Simulation summary

According to r2SCAN, YRhGa (space group Pnma) has a per-atom electron population of the occupied Ga(4p) states of 2.2 and an occupied Ga 4p band center relative to the Fermi level of -2.72 eV.

At the r²SCAN+rVV10 level, SrYAuSe₃ (space group Cmcm) shows an average partial charge on strontium by Bader partitioning of 1.53 e, an average partial charge on yttrium by Bader partitioning of 1.96 e, an average partial charge on gold by Bader partitioning of -0.28 e and an average partial charge on selenium by Bader partitioning of -1.07 e.

According to r²SCAN+rVV10, MgZrBi₂ (space group P4/mmm) has a single-crystal elastic constant C11 of 112 GPa, a single-crystal elastic constant C12 of 54.7 GPa, a single-crystal elastic constant C13 of 40.2 GPa, a single-crystal elastic constant C33 of 128 GPa, a single-crystal elastic constant C44 of 17.4 GPa and a single-crystal elastic constant C66 of 57.5 GPa.

At the r2SCAN level, Mg6AuSn (space group P4/mmm) shows an interband ε2 at 3 eV of 9.3 and an interband ε2 at 5 eV of 2.4.

At the HSE06 level, Rb₆Mn₂CrCl₁₂ (space group I4/mmm) shows a calculated bandgap energy of 0.7 eV.

According to r²SCAN+rVV10, Ag4IBr3 (space group I-42m) has an energy above the hull (EAH) of 63 meV/atom, a cohesive energy of 2.65 eV per atom, a crystallographic density Dx of 5.38 g/cm3 and an E_form (SOC) of -0.323 eV per atom.

According to r²SCAN+U, NaLi₂Ni(CO₃)(PO₄) (space group P2₁) has an energy above the hull (EAH) of 34 meV/atom and a crystallographic density Dx of 3.09 g/cm3.

At the r²SCAN+rVV10 level, C₁₂H₆F₄ (space group P-1) shows a valence-band separation Ev1 − Ev2 of 0.48 eV.

According to r2SCAN, CoRuIr₆ (space group P4/mmm) has a plasma energy of 5.38 eV, an rms Fermi velocity ⟨v_F²⟩^(1/2) of 4.60 ×10⁵ m/s, a ρ·λ of 8.65 ×10⁻¹⁶ Ω m², a lowest Drude plasma frequency of 5.18 eV, a maximum plasma frequency of 5.47 eV and a product of resistivity and electron mean free path along the most favourable axis of 8.33 ×10⁻¹⁶ Ω m².

At the r2SCAN level, Zr₄GaGeC₂ (space group P-6m2) shows a cell volume per atom of 17 Å3/atom.

At the r2SCAN level, Sr₄Au₅Zn₂ (space group P2/m) shows a Fermi-level density of states of 0.43 per eV per atom.

At the r2SCAN level, HfNb4In (space group Cmmm) shows a bulk modulus B0 of 137 GPa.

At the r2SCAN level, Sc₆PdGa₃ (space group P2₁/m) shows a plasma energy of 1.67 eV, an rms Fermi velocity ⟨v_F²⟩^(1/2) of 1.63 ×10⁵ m/s, a ρ·λ of 31.1 ×10⁻¹⁶ Ω m², a lowest Drude plasma frequency of 1.49 eV, a maximum plasma frequency of 1.96 eV and a product of resistivity and electron mean free path along the most favourable axis of 23.1 ×10⁻¹⁶ Ω m².

At the r²SCAN+rVV10 level, C₂I₂F₄ (space group P2₁/c) shows a conduction-band effective mass of 1.20 mₑ.

At the r2SCAN level, LaPt₂ZnGa₂ (space group P-3m1) shows a wavelength of the dip in R(λ) of 450 nm and a reflectance at the dip minimum of 41 %.

At the r²SCAN+rVV10 level, Y₃InTe (space group P2₁/m) shows a per-atom electron population of the occupied Te(5s) states of 1.6, an occupied Te 5s band center relative to the Fermi level of -12.59 eV, a per-atom electron population of the occupied Te(5p) states of 4.5 and an occupied Te 5p band center relative to the Fermi level of -4.33 eV.